Formula & Symmetry & Theory & ħω_p [eV] & rms electron group velocity at E_F [×10⁵ m/s] & ρλ [×10⁻¹⁶ Ω m²] & Minimum plasma energy ħω_p [eV] & Maximum plasma energy ħω_p [eV] & Product of bulk resistivity and mean free path (ρ_0λ) along the optimal axis [×10⁻¹⁶ Ω m²] \\
\hline
Hf2TiNbC4 & P2/m & r²SCAN & 5.27 & 7.78 & 13.9 & 5.24 & 5.30 & 13.7 \\
ScTi2Ru & #71 & r²SCAN & 3.53 & 3.56 & 14.8 & 3.16 & 3.93 & 11.4 \\
Y3Rh4Sn4 & #71 & r²SCAN & 3.21 & 4.08 & 20.7 & 1.95 & 4.30 & 12.2 \\
Mn3FeP4 & #6 & r²SCAN & 1.76 & 1.98 & 35.2 & 1.24 & 2.10 & 27.9 \\
Y3Se2S & #71 & r²SCAN & 5.18 & 7.24 & 14.1 & 3.55 & 6.22 & 10.3 \\
Hf2TaC2 & C2/c & r²SCAN & 3.87 & 5.12 & 17.5 & 3.21 & 4.52 & 13.1 \\
CuZn3 & #59 & r²SCAN & 8.96 & 13.8 & 8.68 & 8.79 & 9.05 & 8.52 \\
SrPdGa & #187 & r²SCAN & 5.55 & 6.40 & 11.9 & 4.24 & 6.10 & 10.6 \\
Ta3Nb4Ru & #123 & r²SCAN & 6.29 & 5.35 & 7.13 & 4.21 & 7.11 & 5.54 \\
Mg2PdCuGa4 & #38 & r²SCAN & 5.74 & 9.53 & 15.0 & 4.68 & 7.00 & 10.6 \\
La5PdZn4 & #123 & r²SCAN & 3.66 & 3.98 & 16.5 & 3.02 & 3.94 & 14.3 \\
Hf2Ti3Zn3 & Pmmm & r²SCAN & 2.57 & 2.70 & 21.7 & 1.78 & 2.95 & 17.6 \\
Nb6Cr5Mn & #71 & r²SCAN & 5.90 & 4.97 & 7.74 & 5.57 & 6.37 & 6.62 \\
MnFe6Co5 & #65 & r²SCAN & 5.22 & 4.94 & 12.4 & 4.94 & 5.69 & 11.0 \\
YZrCu4Si4 & #123 & r²SCAN & 4.15 & 6.63 & 20.1 & 4.11 & 4.24 & 18.3 \\
CrNiPd4 & #12 & r²SCAN & 3.55 & 2.84 & 13.3 & 3.22 & 4.14 & 11.0 \\